Computed values

Calculations on a bilayer of SnSSe (S-Sn-Se from the bottom) on SnSSe (Se-Sn-S from the bottom) in AcB BcA stacking (sites lettered from the bottom, anions in capitals) with rev-vdW-DF2 (remark: not checked against measurements; sensitive to the choice of valence shells) yield an energy relative to AcB CaB stacking of 95.02 meV per unit cell and an interlayer spacing between the facing atomic planes of 3.697 Å.